## Fe2 Ni3 Pt1 Re4 [P4mm, #99]
r²SCAN results
remark: doubtful: it includes the strain energy of another functional's geometry
enthalpy of formation: 0.15 eV/atom

## 1T-ZrTe2 [P-3m1]
r2SCAN+D3(BJ) results
lattice parameter a: 3.983 angstrom
lattice constant c: 6.707 angstrom
ρ: 6.243 g/cc
mean nearest-neighbour distance: 2.902 angstrom
shortest bond length from Zr to its first coordination sphere: 2.902 angstrom
distance from Zr to its farthest first-shell neighbor: 2.902 angstrom
experiment: a = 3.95, c = 6.63 Å (octahedral, metal-rich sample), density = 6.38 g/cm³

## Ge2 O3 Zn1 [P21/m, #11]
r2SCAN+rVV10 results
⟨dNN⟩ (Ge site, 4-fold coordination): 2.061 angstrom

## Au1 O2 Sb1 [P63/mmc, #194]
HSE06 results
remark: doubtful
calculated minimum direct band gap: 2.111 eV

## N2 Ti1 W1 [P3m1, #156]
LAK results
electronic density of states near the Fermi level (within about 0.2 eV): 0.574 states/eV per atom

## C16H6Cl2N4 [P21/c, #14], at 4 GPa
rVV10 results
lowest Γ-point phonon frequency excluding acoustic modes (imaginary reported as negative): 30.97 cm-1

## RbCaH3 (rubidium calcium hydride) [Pm-3m, #221]
PBEsol+D3(BJ) results
conduction-band effective mass: 0.45 mₑ

## AuPTe [Cm], -1.2% uniaxial strain along [010]
PBEsol results
distance from Au to its farthest first-shell neighbor: 3.128 angstrom
average Poisson strain: 0.453 %

## As1 Cu2 Ga1 Se4 [I-4, #82]
PBEsol+D3 results
volume per atom: 22.9 Å³/atom

## As1 Ca1 Mn1 [P4/nmm, #129], at 4.5 GPa
BLYP results
magnetic moment per atom: 0.78 Bohr magnetons per atom

## Ag3 Au1 Ti3 [Amm2, #38]
PBEsol results
electronic density of states near the Fermi level (within about 0.4 eV): 0.650 states/eV per atom
spin polarisation of the electronic states near the Fermi level: 8.28 %
maximum local spin moment: 0.402 Bohr magnetons
relative energy vs. the Cmcm ordering with 56% heteroatomic pairs: 0.007 meV/atom

## Ag1 Cu1 Ge1 Hg1 Se4 [Ama2, #40], -2.4% uniaxial strain along [100]
PBEsol results
electronic density of states near the Fermi level (within about 0.4 eV): 0.377 states/eV per atom
energy relative to the unstrained structure: 1.641 meV/atom
stress along the uniaxial loading direction (positive for tension): -0.827 GPa